Task: estimate the HSE06 result for t-phase HfO2 (P42/nmc) with 18.8% Cr (cation-site basis) and 4.69% compensating O vacancies (O-site basis) (cell and ions relaxed to zero stress, single Hf26Cr6O61 SQS cell) (remark: the same calculation in r2SCAN+rVV10 missed its lab check; the tetragonal cell is distorted, and is tetragonal only on average).
Answer: mean static permittivity (at fixed strain) 22.8, lowest principal static permittivity (at fixed strain) 18.1, middle principal static permittivity (at fixed strain) 24.8 and highest principal static permittivity (at fixed strain) 25.7

Q: What does HSE06 give for polar orthorhombic (Pca21) Hf0.5Zr0.5O2 with S on 6.25% of the anion sites (cell and ions relaxed to zero stress, single Hf16Zr16O60S4 SQS cell)?
A: The mean static permittivity (at fixed strain) is 25.2, the static permittivity along the long axis a (at fixed strain) is 21.8, the static permittivity along b (at fixed strain) is 25.0 and the static permittivity along the polar axis c (at fixed strain) is 28.7.

Q: What does PBEsol give for gadolinium and tantalum co-doped HfO2, monoclinic P21/c polymorph, 12.5% and 12.5% of cation sites respectively (cell and ions relaxed to zero stress, single Hf24Gd4Ta4O64 SQS cell)?
A: The mean static permittivity (at fixed strain) is 19.6, the lowest principal static permittivity (at fixed strain) is 15.8, the middle principal static permittivity (at fixed strain) is 20.4 and the highest principal static permittivity (at fixed strain) is 22.7.

Task: estimate the r²SCAN result for Zr:HfO2 (monoclinic P21/c, 50% cation substitution, adjacent cation planes ⊥ polar-phase a axis filled in sequence) (Hf16Zr16O64 periodic cell, no epitaxial constraint, relaxed lattice).
Answer: mean static permittivity (at fixed strain) 18.8, lowest principal static permittivity (at fixed strain) 15.5, middle principal static permittivity (at fixed strain) 19.6 and highest principal static permittivity (at fixed strain) 21.4

Q: What does PBEsol give for Ce-doped tetragonal Hf0.5Zr0.5O2 (P42/nmc) with 12.5% of the cation sites substituted (in-plane lattice fixed to the polar phase's (001) plane at -2% biaxial strain, most stable orientation of this phase, one Hf14Zr14Ce4O64 special quasirandom structure) (remark: the same calculation in r2SCAN+rVV10 missed its lab check)?
A: The mean static permittivity (at fixed strain) is 51.4, the static permittivity normal to the film (at fixed strain, with its fourfold axis along the film's normal) is 22.3, the lowest principal static permittivity (at fixed strain) is 22.3, the middle principal static permittivity (at fixed strain) is 56.6 and the highest principal static permittivity (at fixed strain) is 75.4.

Q: What does r²SCAN give for Sc,Ta-codoped polar orthorhombic ZrO2 (Pca2₁) with 3.12% Sc and 3.12% Ta on the cation sites (cell and ions relaxed to zero stress, single Zr30ScTaO64 SQS cell)?
A: The mean static permittivity (at fixed strain) is 26.0, the static permittivity along the long axis a (at fixed strain) is 22.0, the static permittivity along b (at fixed strain) is 28.2 and the static permittivity along the polar axis c (at fixed strain) is 27.8.

Task: estimate the r²SCAN+rVV10 with PBEsol's Born charges and ε∞ result for B/Ta co-substituted anatase TiO2 with 1 B and 1 Ta on the Ti sublattice per 8 f.u. (lowest in energy of the arrangements tried, relaxed to σij = 0, P1 space group, ideal anatase frame with a ≤ b, one domain, fixed-strain response at 0 K) (remark: this method missed its lab check; the cell is polar, so this may be a frozen ferroelectric's response).
Answer: mean static permittivity 35.8, static permittivity along a 41.4, static permittivity along b 43.4 and static permittivity along c 22.7

Task: estimate the HSE06 result for P42/nmc ZrO2 containing 6.25 cation% Y, 3.12 cation% Ti and compensating vacancies on 1.56% of O sites (cell and ions relaxed to zero stress, single Zr29Y2TiO63 SQS cell) (remark: the same calculation in r2SCAN+rVV10 missed its lab check).
Answer: mean static permittivity (at fixed strain) 39.1, lowest principal static permittivity (at fixed strain) 21.4, middle principal static permittivity (at fixed strain) 44.8 and highest principal static permittivity (at fixed strain) 51.1

Task: estimate the r²SCAN result for polar orthorhombic (Pca21) Hf0.5Zr0.5O2 with Ga on 18.8% of the cation sites and compensating vacancies on 4.69% of the O sites (stress-free, one quasi-random Hf13Zr13Ga6O61 cell).
Answer: mean static permittivity (at fixed strain) 23.6, static permittivity along the long axis a (at fixed strain) 21.3, static permittivity along b (at fixed strain) 24.6 and static permittivity along the polar axis c (at fixed strain) 24.9

Q: What does LDA give for polar orthorhombic (space group No. 29) HfO2 with Sc on 6.25% of cation sites, compensating V_O on 1.56% and uncompensated V_O on 3.12% of O sites (cell and ions relaxed to zero stress, single Hf30Sc2O61 SQS cell) (remark: not checked against measurements)?
A: The mean static permittivity (at fixed strain) is 21.5, the mean optical permittivity is 5.61, the static permittivity along the long axis a (at fixed strain) is 19.2, the static permittivity along b (at fixed strain) is 23.0 and the static permittivity along the polar axis c (at fixed strain) is 22.2.

Task: estimate the HSE06 result for indium and tantalum co-doped ZrO2, monoclinic P21/c polymorph, 12.5% and 12.5% of cation sites respectively (cell and ions relaxed to zero stress, single Zr24In4Ta4O64 SQS cell).
Answer: mean static permittivity (at fixed strain) 19.9, lowest principal static permittivity (at fixed strain) 16.3, middle principal static permittivity (at fixed strain) 20.8 and highest principal static permittivity (at fixed strain) 22.6

Task: estimate the r²SCAN result for P21/c ZrO2 with N substituting on 3.12% of anion sites, charge-balanced by O vacancies at 1.56% site concentration (Zr32O61N2 supercell in its lowest-energy orientation, clamped to the -2% biaxially strained (001) plane of the polar phase) (remark: not checked against measurements).
Answer: mean static permittivity (at fixed strain) 19.1, static permittivity normal to the film (at fixed strain, with its long axis along the film's normal and its twofold axis in the film's plane) 16.7, mean optical permittivity 4.96, lowest principal static permittivity (at fixed strain) 16.3, middle principal static permittivity (at fixed strain) 20.3 and highest principal static permittivity (at fixed strain) 20.6

Q: What does PBEsol give for magnesium-doped HfO2, monoclinic P21/c polymorph, 3.12% cation-site substitution, 1.56% of O sites vacant as compensation (in-plane lattice fixed to the polar phase's (001) plane at -1% biaxial strain, most stable orientation of this phase, one Hf31MgO63 special quasirandom structure) (remark: not checked against measurements)?
A: The mean static permittivity (at fixed strain) is 17.4, the static permittivity normal to the film (at fixed strain, with its long axis along the film's normal and its twofold axis in the film's plane) is 14.9, the mean optical permittivity is 4.91, the lowest principal static permittivity (at fixed strain) is 14.6, the middle principal static permittivity (at fixed strain) is 18.5 and the highest principal static permittivity (at fixed strain) is 19.2.

Task: estimate the HSE06 result for polar orthorhombic (Pca21) ZrO2 with In on 3.12% of the cation sites and Ta on 3.12% of the cation sites (stress-free, one quasi-random Zr30InTaO64 cell).
Answer: mean static permittivity (at fixed strain) 24.9, static permittivity along the long axis a (at fixed strain) 21.0, static permittivity along b (at fixed strain) 27.0 and static permittivity along the polar axis c (at fixed strain) 26.6

Q: What does PBEsol give for anatase TiO2 with 2 In for Ti and 2 interstitial H in 8 formula units (lowest arrangement found, stress-free, space group P1, the ideal anatase cell's axes a ≤ b, single domain at 0 K and fixed strain) (remark: the same calculation in r2SCAN+rVV10 missed its lab check)?
A: The mean static permittivity is 41.5, the static permittivity along a is 32.3, the static permittivity along b is 70.7 and the static permittivity along c is 21.6.

Task: estimate the r²SCAN result for gallium-doped Hf0.5Zr0.5O2, monoclinic P21/c polymorph, 6.25% cation-site substitution, 1.56% of O sites vacant as compensation (in-plane lattice fixed to the polar phase's (111) plane at -1% biaxial strain, most stable orientation of this phase, one Hf15Zr15Ga2O63 special quasirandom structure) (remark: not checked against measurements; the monoclinic phase is strongly distorted).
Answer: mean static permittivity (at fixed strain) 25.1, static permittivity normal to the film (at fixed strain, with its long axis at about 55° to the film's normal, its twofold axis at about 55° to the film's normal and the normal within its acute angle) 23.3, mean optical permittivity 4.65, lowest principal static permittivity (at fixed strain) 16.8, middle principal static permittivity (at fixed strain) 25.0 and highest principal static permittivity (at fixed strain) 33.4

Q: What does r²SCAN give for monoclinic (P21/c) HfO2 with Sn on 18.8% of the cation sites (stress-free, one quasi-random Hf26Sn6O64 cell)?
A: The mean static permittivity (at fixed strain) is 18.3, the lowest principal static permittivity (at fixed strain) is 14.5, the middle principal static permittivity (at fixed strain) is 18.6 and the highest principal static permittivity (at fixed strain) is 21.9.

Q: What does r²SCAN give for Sc,W-codoped polar orthorhombic HfO2 (Pca2₁) with 6.25% Sc and 3.12% W on the cation sites (cell and ions relaxed to zero stress, single Hf29Sc2WO64 SQS cell)?
A: The mean static permittivity (at fixed strain) is 22.5, the static permittivity along the long axis a (at fixed strain) is 19.6, the static permittivity along b (at fixed strain) is 24.6 and the static permittivity along the polar axis c (at fixed strain) is 23.2.

Q: What does HSE06 give for monoclinic HfO2 of space group P21/c doped with Gd at a 6.25% cation-site fraction and F at a 3.12% anion-site fraction (cell and ions relaxed to zero stress, single Hf30Gd2O62F2 SQS cell)?
A: The mean static permittivity (at fixed strain) is 16.9, the lowest principal static permittivity (at fixed strain) is 14.5, the middle principal static permittivity (at fixed strain) is 17.3 and the highest principal static permittivity (at fixed strain) is 18.9.

Task: estimate the LDA result for t-phase ZrO2 (P42/nmc) with 9.38% Ni (cation-site basis) and 4.69% compensating O vacancies (O-site basis) (cell and ions relaxed to zero stress, single Zr29Ni3O61 SQS cell) (remark: the same calculation in r2SCAN+rVV10 missed its lab check; the gap is narrow, which makes responses unsure).
Answer: mean static permittivity (at fixed strain) 32.0, lowest principal static permittivity (at fixed strain) 26.6, middle principal static permittivity (at fixed strain) 31.0 and highest principal static permittivity (at fixed strain) 38.2

Q: What does r²SCAN+rVV10 give for monoclinic (P21/c) Hf0.5Zr0.5O2 with Ba on 6.25% of the cation sites and compensating vacancies on 3.12% of the O sites (clamped to the polar phase's (001) plane at +2% biaxial strain, in its own lowest orientation, one quasi-random Hf15Zr15Ba2O62 cell) (remark: not checked against measurements)?
A: The mean static permittivity (at fixed strain) is 18.7, the static permittivity normal to the film (at fixed strain, with its long axis in the film's plane and its twofold axis in the film's plane) is 20.6, the mean optical permittivity is 4.66, the lowest principal static permittivity (at fixed strain) is 16.0, the middle principal static permittivity (at fixed strain) is 19.2 and the highest principal static permittivity (at fixed strain) is 20.8.

Task: estimate the PBEsol result for tetragonal (P42/nmc) ZrO2 with Ba on 3.12% of the cation sites and compensating vacancies on 1.56% of the O sites (clamped to the polar phase's (111) plane at -1% biaxial strain, in its own lowest orientation, one quasi-random Zr31BaO63 cell) (remark: the same calculation in r2SCAN+rVV10 missed its lab check; linear only in small fields).
Answer: mean static permittivity (at fixed strain) 59.6, static permittivity normal to the film (at fixed strain, with its fourfold axis at about 55° to the film's normal) 76.1, lowest principal static permittivity (at fixed strain) 22.9, middle principal static permittivity (at fixed strain) 57.7 and highest principal static permittivity (at fixed strain) 98.4

Q: What does r²SCAN+rVV10 give for zirconium-substituted tetragonal HfO2 (P42/nmc) with a cation doping level of 25% and sequential dopant filling of adjacent cation layers parallel to (100) of the ferroelectric phase (Hf24Zr8O64 periodic cell, no epitaxial constraint, relaxed lattice) (remark: this method missed its lab check; functionals disagree widely)?
A: The mean static permittivity (at fixed strain) is 72.9, the lowest principal static permittivity (at fixed strain) is 17.1, the middle principal static permittivity (at fixed strain) is 99.1 and the highest principal static permittivity (at fixed strain) is 102.5.

Q: What does r²SCAN+rVV10 give for Y,Nb-codoped polar orthorhombic Hf0.5Zr0.5O2 (Pca2₁) with 12.5% Y and 12.5% Nb on the cation sites (cell and ions relaxed to zero stress, single Hf12Zr12Y4Nb4O64 SQS cell)?
A: The mean static permittivity (at fixed strain) is 25.4, the static permittivity along the long axis a (at fixed strain) is 21.8, the static permittivity along b (at fixed strain) is 27.4 and the static permittivity along the polar axis c (at fixed strain) is 27.0.